1. MnSb₂O₄ (space group #135): r2SCAN elastic shear modulus 17 GPa, Young's modulus (Y) 46 GPa
2. CuLa₃SiS₇ (space group #173): r2SCAN+rVV10 elastic shear modulus 37 GPa, Young's modulus (Y) 94 GPa
3. Os₂USi₂ (space group #139): PBEsol elastic shear modulus 91 GPa, Young's modulus (Y) 239 GPa
4. Ni₂₁Sc₂B₆ (space group #225): r2SCAN elastic shear modulus 95 GPa, Young's modulus (Y) 251 GPa